Ti3Sn2S5Se5 [P3m1] (at 2 GPa) was studied in r²SCAN+D3(BJ), where its lowest optical phonon at the zone centre (negative if imaginary) equals 19.28 cm⁻¹.

Within HSE12s, LaAuGa6 [P4/mmm] is found to have a lowest optical phonon at the zone centre (negative if imaginary) of 47.56 cm⁻¹.